Simulation summary

r2SCAN ΔSCF on HSE06 geometries predicts that an O atom (bonded to 1 H at 1.00 Å, 1 Hf at 2.22 Å and 2 In at 2.31 to 2.35 Å; bonded to the added H; 0.7 Å into the amorphous In2O3 from the interface) at interstitial H (charge +1; 1.0 Å into the amorphous In2O3 from the interface) in a stack of amorphous HfO2/amorphous In2O3 heterostructure (remark: atoms' shifts narrowly missed their lab check; one small model of the interface) has an O 1s CLS vs. the same atom with the defect absent of 1.79 eV.